compound, symmetry, system, theory, calculated VBM–CBM gap [eV]
IrPdCuGa, F-43m, ε_biax = +2% in the (001) plane, DFT-HSE06, 0.00